{"compound": "Mn3NiP2", "space_group": "Pmc21", "method": "r2SCAN", "modulus of rigidity (G) [GPa]": 68, "elastic modulus [GPa]": 167}
{"compound": "Sr3PtZn2", "space_group": "Pnma", "method": "r2SCAN", "modulus of rigidity (G) [GPa]": 15, "elastic modulus [GPa]": 39}
{"compound": "tetragonal AuNb₂", "space_group": "I4/mmm, No. 139", "method": "r2SCAN", "modulus of rigidity (G) [GPa]": 35, "elastic modulus [GPa]": 99}
{"compound": "orthorhombic BrO₄Y₃", "space_group": "Cmcm, No. 63", "method": "r2SCAN", "modulus of rigidity (G) [GPa]": 40, "elastic modulus [GPa]": 107}
{"compound": "Zn2Al2S5", "space_group": "P21", "method": "r2SCAN", "modulus of rigidity (G) [GPa]": 30, "elastic modulus [GPa]": 74}
{"compound": "monoclinic Ag₈Hg₃RhSe₁₆Sn₄", "space_group": "Cm, No. 8", "method": "r2SCAN", "modulus of rigidity (G) [GPa]": 13, "elastic modulus [GPa]": 35}
{"compound": "rhombohedral O₁₄Sc₄SnTi₃", "space_group": "R3̄m, No. 166", "method": "r2SCAN", "modulus of rigidity (G) [GPa]": 105, "elastic modulus [GPa]": 269}
{"compound": "triclinic Fe₃O₆Ti", "space_group": "P1, No. 1", "method": "r²SCAN+U", "modulus of rigidity (G) [GPa]": 75, "elastic modulus [GPa]": 200}
{"compound": "berlinite (AlO₄P)", "space_group": "P3₁21, No. 152", "method": "r²SCAN+rVV10", "modulus of rigidity (G) [GPa]": 33, "elastic modulus [GPa]": 77, "lab value": "shear modulus = 33.02 GPa (α-quartz type, 298 K, Hill average from single-crystal constants, ultrasonic pulse)"}
{"compound": "monoclinic SeTi₅", "space_group": "C2/m, No. 12", "method": "r2SCAN", "modulus of rigidity (G) [GPa]": 38, "elastic modulus [GPa]": 103}
{"compound": "AuIr7N16", "space_group": "P1", "method": "r2SCAN", "modulus of rigidity (G) [GPa]": 181, "elastic modulus [GPa]": 459}
{"compound": "VOs", "space_group": "Pm-3m", "method": "r2SCAN", "modulus of rigidity (G) [GPa]": 142, "elastic modulus [GPa]": 367}